Computed values

* MnAu2Zn (Fm-3m), (110) surface, 8.9 Å film: PBEsol density of states within about 0.2 eV of the Fermi energy 0.476 states/eV per atom, largest local magnetic moment (spin contribution) 4.107 μ_B
* (001)-oriented RhTaSi surface (Pnma), 10.9 Å film: PBEsol density of states within about 0.2 eV of the Fermi energy 0.664 states/eV per atom
* Rh2CuAl3 (P4/mmm), (110) surface, 8.3 Å film: HISS density of states within about 0.2 eV of the Fermi energy 0.347 states/eV per atom
* (001)-oriented In6Ir4Sr surface (I-42m), 15.0 Å film: r2SCAN density of states within about 0.2 eV of the Fermi energy 0.652 states/eV per atom
* (100)-oriented Ga2Ir2La surface (P4/nmm), 8.5 Å film: r2SCAN+rVV10 density of states within about 0.2 eV of the Fermi energy 0.491 states/eV per atom
* Al4Co3 (R-3m): PBEsol density of states within about 0.2 eV of the Fermi energy 0.702 states/eV per atom
* Ca2AgGaN (P21/m), (001) surface, 22.1 Å film: r2SCAN density of states within about 0.2 eV of the Fermi energy 0.297 states/eV per atom
* V2ZrB2 (I4/mmm): mBEEF density of states within about 0.2 eV of the Fermi energy 0.467 states/eV per atom